Simulation summary

According to rSCAN, a sheet of GeSb2Te4 (-1% uniaxial strain in its plane, at right angles to a shortest lattice vector) has an energy relative to the unstrained cell of 0.603 meV/atom and a uniaxial stress, positive in tension of -0.854 N/m.

According to MACE-MPA-0+D3(BJ) (machine-learned potential), hexagonal InCuGa2O4 in P-6m2 (under biaxial strain of +1.6% in the (10-10) plane) has an energy relative to the unstrained cell of 5.600 meV/atom and a mean in-plane stress, positive in tension of 4.433 GPa.

According to PET-OMat-S (machine-learned potential), orthorhombic Pb2SnS2Te in Immm (under biaxial strain of -4.5% in the (001) plane) has an energy relative to the unstrained cell of 28.98 meV/atom and a mean in-plane stress, positive in tension of -3.654 GPa.

At the EAM (force field) level, hexagonal ordered W0.5Mo0.5Co3 in P-6m2 (uniaxial strain ∥ [11-20]: -1.5%) shows an energy relative to the unstrained cell of -25.93 meV/atom and a uniaxial stress, positive in tension of 8.468 GPa.

At the LAK level, zinc-blende GaSb in F-43m (under biaxial strain of +2% in the (001) plane) shows an energy relative to the unstrained cell of 6.469 meV/atom and a mean in-plane stress, positive in tension of 1.559 GPa.

At the GFN1-xTB (tight binding) level, WMoS2Se2 in P-6m2 (-3% biaxial strain in the (0001) plane) (remark: doubtful: it relaxed to a cell whose proportions differ from the given one's by over 8%) shows an energy relative to the unstrained cell of 21.11 meV/atom and a mean in-plane stress, positive in tension of -6.550 GPa.

According to MACE-MPA-0 (machine-learned potential), tetragonal ordered Hf0.2Ti0.8N in I4/m (uniaxial strain ∥ [001]: +2%) has an energy relative to the unstrained cell of 5.598 meV/atom and a uniaxial stress, positive in tension of 8.553 GPa.

According to DFT (PBEsol), zinc-blende InAs in F-43m (+2% uniaxial strain along [001]) has an energy relative to the unstrained cell of 1.624 meV/atom and a uniaxial stress, positive in tension of 0.967 GPa.

At the DFT (PBE) level, GdFeO3-type BaZrS3 (-4.5% equibiaxial strain in (010), other strain components zero) (remark: doubtful) shows an energy relative to the unstrained cell of 56.35 meV/atom.

According to r2SCAN+rVV10, KLaRu2O6 in Amm2 (+1.5% biaxial strain in the (001) plane) has an energy relative to the unstrained cell of 6.073 meV/atom and a mean in-plane stress, positive in tension of 5.239 GPa.

According to PET-OMat-S (machine-learned potential), defect chalcopyrite CdAl2Te4 (under biaxial strain of +1.5% in the (001) plane) has an energy relative to the unstrained cell of 1.609 meV/atom and a mean in-plane stress, positive in tension of 0.486 GPa.

At the DFT (PBE) level, KZnLaH6 in P3m1 (+3% shear strain between [0001] and [1-100]) shows an energy relative to the unstrained cell of 1.012 meV/atom and a shear stress of 0.915 GPa.

At the PET-OMat-S (machine-learned potential) level, Hf3Zr2C5 in C2/m (-0.8% uniaxial strain along [001]) shows an energy relative to the unstrained cell of 0.903 meV/atom and a uniaxial stress, positive in tension of -2.875 GPa.

According to PET-OMat-S (machine-learned potential), spinel NiCo2S4 (uniaxial [001] strain of +3%, laterally clamped) has an energy relative to the unstrained cell of 7.741 meV/atom and a uniaxial stress, positive in tension of 5.634 GPa.

According to MACE-MPA-0 (machine-learned potential), rhombohedral SnHf5N8 in R-3m (-3% equibiaxial strain in (0001), other strain components zero) has an energy relative to the unstrained cell of 35.11 meV/atom and a mean in-plane stress, positive in tension of -15.31 GPa.

According to PET-OMat-S (machine-learned potential), a free-standing 2D crystal of Hf2Sn2TeS3Se4 (biaxially strained in plane by -1%) has an energy relative to the unstrained cell of 1.699 meV/atom and a mean in-plane stress, positive in tension of -0.675 N/m.